Relaxed structures from a DFT study of these cases:
- a 2-atom In cluster on bare InP(110)
- a single In adatom on bare InP(110)
- a 3-atom In cluster on bare InP(110)
- a 4-atom In cluster on bare InP(110)
- a 5-atom In cluster on bare InP(110)
- a 6-atom In cluster on bare InP(110)

They can include metastable forms and reference structures, such as a clean host or a free molecule. Learned potentials proposed many of the starting structures, and made any amorphous part.

A slab (In35P30, net moment 1 μB), relaxed in rev-vdW-DF2 with the first 24 atoms held:
65
Lattice="12.4857 0 0 0 11.7716 0 0 0 27.3" pbc="T T F"
P 2.081 1.657 2.001
P 6.243 1.657 2.001
P 10.405 1.657 2.001
P 2.081 7.543 2.001
P 6.243 7.543 2.001
P 10.405 7.543 2.001
In 0 0.414 2.651
In 4.162 0.414 2.651
In 8.324 0.414 2.651
In 0 6.3 2.651
In 4.162 6.3 2.651
In 8.324 6.3 2.651
In 2.081 2.927 4.232
In 6.243 2.927 4.232
In 10.405 2.927 4.232
In 2.081 8.813 4.232
In 6.243 8.813 4.232
In 10.405 8.813 4.232
P 0 4.406 4.312
P 4.162 4.406 4.312
P 8.324 4.406 4.312
P 0 10.292 4.312
P 4.162 10.292 4.312
P 8.324 10.292 4.312
In 4.177 0.013 6.409
P 2.061 1.459 6.366
P 6.289 1.469 6.378
In 4.156 5.926 6.397
In 12.455 5.884 6.441
P 2.054 7.392 6.397
P 6.254 7.401 6.414
In 12.456 11.739 6.445
P 10.404 1.529 6.452
In 8.33 5.877 6.452
P 10.392 7.422 6.45
In 8.368 11.723 6.463
P 4.127 4.365 8.403
In 2.037 2.894 8.476
In 6.195 2.898 8.497
P 4.155 10.358 8.498
In 10.423 3.013 8.597
P 8.277 4.445 8.606
P 0.029 4.489 8.565
In 2.157 8.761 8.572
In 6.176 8.8 8.584
P 0.034 10.276 8.583
P 8.338 10.255 8.608
In 10.468 8.721 8.714
In 12.383 0.429 10.237
In 8.38 0.422 10.264
In 8.415 6.34 10.357
In 4.212 5.762 10.514
P 6.117 1.558 10.722
In 4.084 11.674 10.729
P 2.081 1.626 10.755
In 0.111 5.878 10.798
P 2.274 7.483 10.792
P 6.147 7.467 10.816
P 10.381 1.783 10.925
P 10.551 7.497 11.005
In 4.075 9.12 12.201
In 1.837 3.923 12.252
In 5.22 3.374 12.498
In 4.155 6.6 13.652
In 3.587 3.868 14.876

A slab (In36P30), relaxed in r2SCAN+rVV10 with the first 24 atoms held:
66
Lattice="12.4857 0 0 0 11.7716 0 0 0 27.3" pbc="T T F"
P 2.081 1.657 2.001
P 6.243 1.657 2.001
P 10.405 1.657 2.001
P 2.081 7.543 2.001
P 6.243 7.543 2.001
P 10.405 7.543 2.001
In 0 0.414 2.651
In 4.162 0.414 2.651
In 8.324 0.414 2.651
In 0 6.3 2.651
In 4.162 6.3 2.651
In 8.324 6.3 2.651
In 2.081 2.927 4.232
In 6.243 2.927 4.232
In 10.405 2.927 4.232
In 2.081 8.813 4.232
In 6.243 8.813 4.232
In 10.405 8.813 4.232
P 0 4.406 4.312
P 4.162 4.406 4.312
P 8.324 4.406 4.312
P 0 10.292 4.312
P 4.162 10.292 4.312
P 8.324 10.292 4.312
P 2.072 7.351 6.347
In 4.162 0.026 6.399
In 12.46 0.01 6.404
P 2.063 1.492 6.355
P 6.253 1.512 6.396
P 10.39 1.52 6.419
In 4.177 5.907 6.381
In 8.365 5.853 6.423
In 12.472 5.863 6.408
P 6.281 7.357 6.364
P 10.416 7.386 6.394
In 8.32 11.766 6.412
P 4.15 4.485 8.449
In 2.07 8.817 8.42
P 4.127 10.314 8.448
In 2.152 2.915 8.467
In 6.205 3.005 8.49
P 0.032 4.413 8.526
P 8.378 4.378 8.54
In 6.128 8.773 8.476
In 10.439 8.863 8.503
P 8.278 10.227 8.48
P 0.019 10.347 8.474
In 10.492 2.84 8.645
In 8.5 0.334 10.137
In 12.373 6.34 10.146
In 8.361 6.303 10.163
P 6.256 1.442 10.534
P 2.184 1.617 10.625
P 6.064 7.289 10.62
In 4.154 11.655 10.639
P 2.065 7.512 10.666
In 0.096 11.732 10.687
In 3.957 5.659 10.752
P 10.356 7.647 10.813
P 10.535 1.537 10.876
In 1.783 9.766 12.069
In 3.635 3.135 12.217
In 5.434 9.081 12.42
In 6.123 1.622 13.18
In 3.822 11.033 13.648
In 4.056 1.902 15.2

A slab (In36P30), relaxed in r2SCAN+rVV10 with the first 24 atoms held:
66
Lattice="12.4857 0 0 0 11.7716 0 0 0 27.3" pbc="T T F"
P 2.081 1.657 2.001
P 6.243 1.657 2.001
P 10.405 1.657 2.001
P 2.081 7.543 2.001
P 6.243 7.543 2.001
P 10.405 7.543 2.001
In 0 0.414 2.651
In 4.162 0.414 2.651
In 8.324 0.414 2.651
In 0 6.3 2.651
In 4.162 6.3 2.651
In 8.324 6.3 2.651
In 2.081 2.927 4.232
In 6.243 2.927 4.232
In 10.405 2.927 4.232
In 2.081 8.813 4.232
In 6.243 8.813 4.232
In 10.405 8.813 4.232
P 0 4.406 4.312
P 4.162 4.406 4.312
P 8.324 4.406 4.312
P 0 10.292 4.312
P 4.162 10.292 4.312
P 8.324 10.292 4.312
P 6.266 7.353 6.343
In 4.153 0 6.41
P 2.057 1.475 6.371
P 6.246 1.471 6.352
P 10.405 1.5 6.414
In 4.148 5.931 6.367
In 8.378 5.902 6.397
In 12.479 5.864 6.422
P 2.054 7.396 6.386
P 10.439 7.407 6.405
In 12.459 11.745 6.437
In 8.334 11.755 6.403
In 6.221 3.029 8.365
P 8.363 4.405 8.431
P 4.142 4.489 8.418
P 8.291 10.159 8.441
In 2.144 2.916 8.472
In 6.151 8.705 8.485
In 2.052 8.887 8.47
P 4.17 10.309 8.479
In 10.44 2.899 8.579
P 0.035 4.416 8.554
In 10.431 8.757 8.607
P 12.445 10.383 8.581
In 8.432 0.272 10.041
In 12.386 6.334 10.219
P 6.302 1.571 10.471
In 3.979 5.818 10.642
In 8.41 5.782 10.586
P 6.193 7.188 10.584
P 2.245 1.679 10.681
P 2.058 7.576 10.711
In 4.211 11.706 10.655
In 0.136 0.031 10.808
P 10.395 1.583 10.848
P 10.297 7.494 10.872
In 3.86 3.304 12.01
In 8.177 3.138 12.091
In 1.973 9.898 12.158
In 5.542 8.993 12.271
In 5.895 1.714 13.306
In 4.227 10.991 13.733

A slab (In36P30), relaxed in r2SCAN+rVV10 with the first 24 atoms held:
66
Lattice="12.4857 0 0 0 11.7716 0 0 0 27.3" pbc="T T F"
P 2.081 1.657 2.001
P 6.243 1.657 2.001
P 10.405 1.657 2.001
P 2.081 7.543 2.001
P 6.243 7.543 2.001
P 10.405 7.543 2.001
In 0 0.414 2.651
In 4.162 0.414 2.651
In 8.324 0.414 2.651
In 0 6.3 2.651
In 4.162 6.3 2.651
In 8.324 6.3 2.651
In 2.081 2.927 4.232
In 6.243 2.927 4.232
In 10.405 2.927 4.232
In 2.081 8.813 4.232
In 6.243 8.813 4.232
In 10.405 8.813 4.232
P 0 4.406 4.312
P 4.162 4.406 4.312
P 8.324 4.406 4.312
P 0 10.292 4.312
P 4.162 10.292 4.312
P 8.324 10.292 4.312
P 2.114 1.435 6.331
In 12.48 0.015 6.38
P 6.247 1.502 6.405
P 10.37 1.454 6.352
In 0.001 5.929 6.385
In 4.169 5.909 6.408
In 8.303 5.901 6.409
P 2.084 7.41 6.401
P 6.24 7.413 6.422
P 10.391 7.395 6.368
In 4.208 11.72 6.425
In 8.285 11.727 6.424
In 2.051 2.901 8.386
In 10.391 2.94 8.41
P 12.48 4.387 8.389
In 6.267 3.009 8.501
P 4.138 4.402 8.453
P 8.352 4.487 8.504
In 2.011 8.84 8.542
In 10.462 8.848 8.469
P 4.196 10.21 8.525
P 0.001 10.408 8.481
P 8.301 10.267 8.551
In 6.27 8.636 8.707
In 4.246 0.387 10.09
In 8.22 0.453 10.137
In 4.229 5.902 10.547
P 2.027 1.512 10.607
In 12.422 5.717 10.558
P 2.058 7.299 10.584
P 10.511 7.508 10.617
P 10.366 1.677 10.682
In 8.358 5.939 10.687
In 12.329 11.735 10.711
P 6.198 1.758 10.796
P 6.261 7.371 10.944
In 2.68 3.69 11.864
In 10.065 4.003 12.013
In 11.993 9.177 12.073
In 1.23 7.198 13.13
In 0.084 4.196 13.384
In 2.921 5.018 14.488

A slab (In36P30), relaxed in PBEsol with the first 24 atoms held:
66
Lattice="12.4857 0 0 0 11.7716 0 0 0 27.3" pbc="T T F"
P 2.081 1.657 2.001
P 6.243 1.657 2.001
P 10.405 1.657 2.001
P 2.081 7.543 2.001
P 6.243 7.543 2.001
P 10.405 7.543 2.001
In 0 0.414 2.651
In 4.162 0.414 2.651
In 8.324 0.414 2.651
In 0 6.3 2.651
In 4.162 6.3 2.651
In 8.324 6.3 2.651
In 2.081 2.927 4.232
In 6.243 2.927 4.232
In 10.405 2.927 4.232
In 2.081 8.813 4.232
In 6.243 8.813 4.232
In 10.405 8.813 4.232
P 0 4.406 4.312
P 4.162 4.406 4.312
P 8.324 4.406 4.312
P 0 10.292 4.312
P 4.162 10.292 4.312
P 8.324 10.292 4.312
P 6.245 1.471 6.345
P 6.262 7.359 6.343
In 4.152 0.004 6.402
P 2.058 1.478 6.367
P 10.406 1.503 6.406
In 4.147 5.938 6.356
In 8.375 5.912 6.383
In 12.479 5.873 6.411
P 2.054 7.401 6.381
P 10.438 7.409 6.397
In 8.336 11.762 6.394
In 12.46 11.752 6.425
In 6.221 3.032 8.352
P 8.358 4.411 8.414
P 4.143 4.493 8.406
P 8.294 10.155 8.422
In 2.144 2.92 8.466
P 0.037 4.416 8.532
In 6.147 8.716 8.483
In 2.052 8.891 8.464
P 4.167 10.318 8.474
In 10.436 2.911 8.56
In 10.434 8.76 8.59
P 12.446 10.383 8.561
In 8.437 0.288 10.001
In 12.391 6.344 10.178
P 6.298 1.571 10.45
In 8.413 5.822 10.539
In 3.99 5.843 10.611
P 6.194 7.213 10.592
In 4.206 11.723 10.643
P 2.245 1.688 10.676
P 2.058 7.579 10.7
In 0.135 0.046 10.771
P 10.397 1.596 10.819
P 10.309 7.507 10.855
In 3.908 3.303 11.933
In 8.209 3.143 12.009
In 1.989 9.921 12.111
In 5.431 9.02 12.249
In 5.935 1.725 13.26
In 4.191 11.053 13.741

A slab (In36P30), relaxed in rev-vdW-DF2 with the first 24 atoms held:
66
Lattice="12.4857 0 0 0 11.7716 0 0 0 27.3" pbc="T T F"
P 2.081 1.657 2.001
P 6.243 1.657 2.001
P 10.405 1.657 2.001
P 2.081 7.543 2.001
P 6.243 7.543 2.001
P 10.405 7.543 2.001
In 0 0.414 2.651
In 4.162 0.414 2.651
In 8.324 0.414 2.651
In 0 6.3 2.651
In 4.162 6.3 2.651
In 8.324 6.3 2.651
In 2.081 2.927 4.232
In 6.243 2.927 4.232
In 10.405 2.927 4.232
In 2.081 8.813 4.232
In 6.243 8.813 4.232
In 10.405 8.813 4.232
P 0 4.406 4.312
P 4.162 4.406 4.312
P 8.324 4.406 4.312
P 0 10.292 4.312
P 4.162 10.292 4.312
P 8.324 10.292 4.312
P 2.061 1.484 6.401
P 6.247 1.484 6.388
P 10.408 1.505 6.434
In 4.144 5.915 6.402
In 8.37 5.895 6.426
P 2.055 7.405 6.411
P 6.256 7.364 6.375
P 10.434 7.412 6.432
In 4.155 11.762 6.447
In 8.335 11.753 6.432
In 12.479 5.859 6.451
In 12.465 11.737 6.466
In 6.22 3.005 8.453
P 8.359 4.415 8.502
P 4.142 4.487 8.487
In 6.133 8.714 8.541
In 2.054 8.885 8.524
P 8.289 10.164 8.49
In 2.15 2.884 8.553
In 10.434 2.888 8.623
P 0.037 4.403 8.596
P 4.163 10.341 8.571
P 12.451 10.397 8.641
In 10.443 8.762 8.65
In 8.421 0.262 10.144
In 12.387 6.31 10.296
P 6.287 1.581 10.616
In 8.422 5.871 10.623
In 4.008 5.826 10.717
P 6.194 7.243 10.69
P 2.228 1.679 10.802
P 2.065 7.559 10.775
In 4.198 11.688 10.813
In 0.119 0.01 10.921
P 10.402 1.596 10.926
P 10.325 7.554 10.97
In 8.279 3.197 12.17
In 3.868 3.304 12.153
In 1.949 9.839 12.328
In 5.513 9.004 12.5
In 5.982 1.767 13.503
In 4.155 11.05 14.017

A slab (In36P30), relaxed in PBEsol with the first 24 atoms held:
66
Lattice="12.4857 0 0 0 11.7716 0 0 0 27.3" pbc="T T F"
P 2.081 1.657 2.001
P 6.243 1.657 2.001
P 10.405 1.657 2.001
P 2.081 7.543 2.001
P 6.243 7.543 2.001
P 10.405 7.543 2.001
In 0 0.414 2.651
In 4.162 0.414 2.651
In 8.324 0.414 2.651
In 0 6.3 2.651
In 4.162 6.3 2.651
In 8.324 6.3 2.651
In 2.081 2.927 4.232
In 6.243 2.927 4.232
In 10.405 2.927 4.232
In 2.081 8.813 4.232
In 6.243 8.813 4.232
In 10.405 8.813 4.232
P 0 4.406 4.312
P 4.162 4.406 4.312
P 8.324 4.406 4.312
P 0 10.292 4.312
P 4.162 10.292 4.312
P 8.324 10.292 4.312
P 2.116 1.438 6.324
P 10.372 1.458 6.347
In 12.481 0.022 6.37
P 6.248 1.506 6.397
In 0.001 5.935 6.376
In 4.17 5.915 6.398
In 8.303 5.909 6.397
P 2.086 7.41 6.394
P 6.241 7.418 6.418
P 10.391 7.397 6.363
In 4.209 11.727 6.418
In 8.287 11.735 6.415
In 2.051 2.907 8.375
In 10.391 2.941 8.405
P 4.138 4.41 8.444
P 12.479 4.388 8.374
In 6.264 3.014 8.484
P 8.352 4.487 8.485
In 2.013 8.844 8.528
In 10.465 8.852 8.46
P 4.194 10.216 8.514
P 8.305 10.269 8.534
P 0.003 10.41 8.467
In 6.272 8.649 8.692
In 4.244 0.413 10.055
In 8.217 0.471 10.101
In 4.237 5.932 10.512
P 2.023 1.525 10.589
In 12.422 5.7 10.551
In 8.359 5.958 10.639
P 2.049 7.294 10.562
P 10.523 7.499 10.598
P 10.364 1.686 10.675
In 12.33 11.749 10.685
P 6.197 1.774 10.774
P 6.268 7.389 10.933
In 2.641 3.736 11.807
In 10.064 4.03 11.97
In 12.033 9.169 12.013
In 1.206 7.155 13.096
In 0.05 4.173 13.399
In 2.885 4.99 14.461

A slab (In36P30), relaxed in rev-vdW-DF2 with the first 24 atoms held:
66
Lattice="12.4857 0 0 0 11.7716 0 0 0 27.3" pbc="T T F"
P 2.081 1.657 2.001
P 6.243 1.657 2.001
P 10.405 1.657 2.001
P 2.081 7.543 2.001
P 6.243 7.543 2.001
P 10.405 7.543 2.001
In 0 0.414 2.651
In 4.162 0.414 2.651
In 8.324 0.414 2.651
In 0 6.3 2.651
In 4.162 6.3 2.651
In 8.324 6.3 2.651
In 2.081 2.927 4.232
In 6.243 2.927 4.232
In 10.405 2.927 4.232
In 2.081 8.813 4.232
In 6.243 8.813 4.232
In 10.405 8.813 4.232
P 0 4.406 4.312
P 4.162 4.406 4.312
P 8.324 4.406 4.312
P 0 10.292 4.312
P 4.162 10.292 4.312
P 8.324 10.292 4.312
In 12.477 0.007 6.412
P 2.111 1.45 6.363
P 6.248 1.517 6.435
P 10.373 1.472 6.382
In -0.001 5.907 6.428
In 4.171 5.893 6.441
In 8.307 5.886 6.443
P 2.084 7.405 6.419
P 6.242 7.416 6.448
P 10.392 7.396 6.394
In 4.206 11.723 6.453
In 8.29 11.729 6.451
In 2.038 2.89 8.46
In 10.408 2.919 8.491
P 4.136 4.413 8.529
P 12.481 4.408 8.488
In 10.473 8.818 8.534
P 12.478 10.416 8.543
In 6.266 2.995 8.572
P 8.358 4.484 8.572
In 1.995 8.834 8.573
P 4.187 10.216 8.569
P 8.313 10.263 8.586
In 6.273 8.649 8.74
In 4.237 0.376 10.19
In 8.22 0.428 10.229
In 4.24 5.982 10.592
P 2.009 1.518 10.703
In 12.43 5.675 10.74
In 8.346 5.975 10.741
P 2.038 7.333 10.668
P 10.522 7.492 10.709
P 10.381 1.654 10.778
In 12.342 11.671 10.844
P 6.198 1.766 10.904
P 6.269 7.452 11.04
In 2.718 3.707 11.979
In 9.993 3.974 12.154
In 12.06 9.076 12.253
In 1.469 7.159 13.307
In 0.057 3.968 13.571
In 3.107 4.918 14.676
